Compound & Space group & Case & Functional & Remark & Result \\
\hline
an extra Ag atom in silicon-rich hydrogenated amorphous silicon nitride (SiN:H) with 13% H & - & mean over cells' lowest sites & DFT (r2SCAN) & not checked against measurements; the glass is a bond-switching model & (+/−) thermodynamic transition level above the valence band edge 1.12 eV \\
2H-molybdenum ditelluride & P6$_3$/mmc, #194 & point defect Pt$_{Mo}$ & hybrid DFT (HSE06) & spin-orbit coupling matters here, and is left out; less sure for a partly filled d or f shell & (+/0) thermodynamic transition level above the valence band edge 0.18 eV; (+/0) thermodynamic transition level below the conduction band edge 1.03 eV \\